Simulation summary

compound, symmetry, system, functional, remark, vertical photoionization energy for hole emission from charge state +2 [eV]
monoclinic HfO2, P21/c, "interstitial H next to interstitial O, net spin 1 μB at charge +2 and 0 μB at charge +1, in a metastable form at charge +1", hybrid DFT (HSE06), the pair isn't bound at some charges; one charge is only metastable; the host also self-traps holes; such energies were too low in their lab check, 2.51